DFT results

With r2SCAN, we obtain for an O vacancy near the interface of amorphous Al2O3 on amorphous InGa3Zn2O8 (0.3 Å into the amorphous InGa3Zn2O8 from interface 1, total charge +2, reaction: H in the O vacancy + H on a nearby anion → the vacancy + H2) (remark: one path at one site in one model; not checked against measurements) a forward barrier of 1.92 eV, a reverse barrier of 0.60 eV and a reaction energy (final less initial state) of 1.32 eV.

Calculations on an S vacancy near the interface of amorphous Al2O3 on monolayer MoS2 (1.5 Å into the monolayer MoS2 from interface 1, total charge +1, reaction: H in the S vacancy → the vacancy + H on a nearby anion) with HISS (remark: one path at one site in one model; an end point may not be fully relaxed; not checked against measurements) yield a forward barrier of 1.88 eV.

With r2SCAN+rVV10, we obtain for V_O defect in the interface region of a-SiO2 on a-InGaZnO4, interface model 2 (1.8 Å into the amorphous SiO2 from interface 1, total charge 0, reaction: Si-Si + H2O → Si-OH + H-Si) (remark: one path at one site in one model; the bonds that change differ from those named; may include a change elsewhere in the stack; more than one step, with one saddle converged; not checked against measurements) a forward barrier of 0.38 eV and a reverse barrier of 2.66 eV.

Calculations on a Si DB (Si_3 back-bonded) near SiO2/Si0.75Ge0.25(001), with Si0.75Ge0.25 strained to Si (0.8 Å into the Si0.75Ge0.25 from interface 2, total charge 0, reaction: Si• + NH3 → Si-NH2 + H) with HISS (remark: one path at one site in one model; the bonds that change differ from those named; the released atom ends up bonded, not free; not checked against measurements) yield a forward barrier of 1.87 eV.

With r2SCAN+rVV10, we obtain for dangling bond on a silicon atom with two nitrogen and one oxygen nearest neighbors, in the vicinity of the Si2N2O/Si(001) interface (3.5 Å into the amorphous Si2N2O from interface 1, total charge 0, reaction: Si• + HF → Si-F + H) (remark: one path at one site in one model; the released atom ends up bonded, not free; an end point may not be fully relaxed; not checked against measurements) a forward barrier of 0.91 eV, a reverse barrier of 1.51 eV and a reaction energy (final less initial state) of -0.61 eV.

With HISS, we obtain for a threefold-coordinated As with a dangling bond, bonded to one As, one Ga and one In, near the interface of Al2O3 on the As-terminated In0.5Ga0.5As(001) surface (1.3 Å into the In0.5Ga0.5As from interface 1, the upper As-terminated (001) face of In0.5Ga0.5As against Al2O3, total charge 0, reaction: As• + H2 → As-H + H) (remark: one path at one site in one model; the dangling bond's spin starts on another atom; the released atom ends up bonded, not free; the reactants have a lower arrangement; not checked against measurements) a forward barrier of 1.20 eV.

With r2SCAN+rVV10, we obtain for a regular Si-Si bond near the interface of SiO2 on Si0.5Ge0.5(001) strained to Si (1.6 Å into the Si0.5Ge0.5 from interface 1, total charge 0, reaction: among the atoms of Si-Si + H2O, a step that breaks Si-Si and O-H and forms Si-O, Si-H and Si-O) (remark: one path at one site in one model; a more direct path may be much lower; not checked against measurements) a forward barrier of 2.42 eV and a reverse barrier of 2.15 eV.

Calculations on an O₂Si-back-bonded Si dangling bond near the SiO2/Si(110) interface (1.4 Å into the amorphous SiO2 from interface 1, total charge 0, reaction: Si• + HF → Si-F + H) with r2SCAN (remark: one path at one site in one model; the released atom ends up bonded, not free; more than one step, with one saddle converged; not checked against measurements) yield a forward barrier of 0.18 eV and a reverse barrier of 1.39 eV.